First-principles data

SCAN+rVV10 predicts that Rh3 Sn1 (I4/mmm, no. 139) (remark: doubtful: it includes the strain energy of another functional's geometry) has a formation energy of -0.25 eV/atom.
SOGGA predicts that La8Co3Pd (R-3m) has a formation energy of -0.11 eV/atom.
DFT (r2SCAN) gives Sc7Co2S2 (Imm2) a formation energy of -0.90 eV/atom.
optB86b-vdW gives C3 Si2 Ti1 (Imm2, no. 44) (remark: doubtful: it includes the strain energy of another functional's geometry) a formation energy of -0.14 eV/atom.
r2SCAN+rVV10 gives Cu3In2 (P-3m1) a formation energy of -0.01 eV/atom.
DFT-PBEsol predicts that Pd5 Pt3 W1 (Imm2, no. 44) has a formation energy of -0.19 eV/atom.
MS2 predicts that Nb2 O8 Sr3 (R-3m, no. 166) has a formation energy of -2.95 eV/atom.
PET-OMat-S (machine-learned potential) gives In1 Mg1 Nb3 Zn1 (I4/mmm, no. 139) a formation energy of 0.01 eV/atom.
DFT-PBEsol gives TiNiCo6 (Fm-3m) a formation energy of -0.07 eV/atom.
SevenNet-0 (machine-learned potential) gives Cu1 O4 Sr1 (P-1, no. 2) a formation energy of -1.16 eV/atom.
PET-OMat-S (machine-learned potential) predicts that La3Co2Si2N3 (I4/mmm) has a formation energy of -1.17 eV/atom.
DFT (r2SCAN) predicts that Co6Al7Ga (Pm) has a formation energy of -0.39 eV/atom.
MACE-MPA-0 (machine-learned potential) predicts that Pt5 Sc2 Zn1 (Pbam, no. 55) has a formation energy of -1.04 eV/atom.
SCAN+rVV10 gives Cr1 Se8 V3 (R-3m, no. 166) (remark: doubtful: it includes the strain energy of another functional's geometry) a formation energy of -0.73 eV/atom.
DFT (r2SCAN) gives Sr2SiGeH12 (R-3m) a formation energy of -0.18 eV/atom.
OFR2 gives Au8 Sn1 (I4/mmm, no. 139) (remark: doubtful: it includes the strain energy of another functional's geometry) a formation energy of 0.00 eV/atom.
PET-MAD-S 1.6 (machine-learned potential) predicts that Ge1 Pt2 Si3 Ti4 (Amm2, no. 38) has a formation energy of -0.88 eV/atom.
rSCAN gives Fr1 H5 Rb4 (Immm, no. 71) (remark: doubtful: it includes the strain energy of another functional's geometry) a formation energy of -0.20 eV/atom.
DFT (LDA) gives Au1 Ca6 Pt2 (P-31m, no. 162) (remark: doubtful: it includes the strain energy of another functional's geometry) a formation energy of -0.61 eV/atom.
PET-MAD-S 1.6 (machine-learned potential) predicts that Li2Ta3N5 (C2/m) has a formation energy of -1.33 eV/atom.
MACE-MPA-0 (machine-learned potential) gives SnSi2GeSe8 (C2) a formation energy of -0.37 eV/atom.
DFT (r2SCAN) predicts that Au1 Cu1 Sn1 (I4/mmm, no. 139) has a formation energy of -0.06 eV/atom.
r2SCAN+D3(BJ) predicts that S4 Si1 Sn3 Te4 (P1, no. 1) has a formation energy of -0.32 eV/atom.
PET-MAD-S 1.6 (machine-learned potential) predicts that Sc4Pb5Ge3 (Cm) has a formation energy of -0.33 eV/atom.
MS1 predicts that a free-standing 2D crystal of Mn1 Ni2 S6 (C2/m, no. 12) (1 layer) (remark: doubtful: it includes the strain energy of another functional's geometry) has a formation energy of -0.41 eV/atom.
DFT (r2SCAN) predicts that Ir1 Si1 Y2 (Amm2, no. 38) has a formation energy of -0.95 eV/atom.
DFT (r2SCAN) predicts that Ag2 Nb2 S5 Se1 (Cm, no. 8) has a formation energy of -0.78 eV/atom.
r2SCAN+D3(BJ) predicts that Sb3 Se4 (C2/m, no. 12) (remark: doubtful: the cell's symmetry or starting geometry may have kept it from a lower structure) has a formation energy of -0.18 eV/atom.
DFT (r2SCAN) predicts that Ge1 N16 Si6 Sn5 (P1, no. 1) (remark: doubtful: two programs disagree under PBEsol) has a formation energy of -0.50 eV/atom.
PET-OMat-S (machine-learned potential) predicts that Ag1 Cu1 P2 Se2 (Pmc21, no. 26) has a formation energy of -0.08 eV/atom.
SCAN+rVV10 predicts that B3 Ta1 Ti1 (Cmcm, no. 63) (remark: doubtful: it includes the strain energy of another functional's geometry) has a formation energy of -0.97 eV/atom.
r2SCAN+D3(BJ) gives TaAu4 (I4/mmm) a formation energy of -0.07 eV/atom.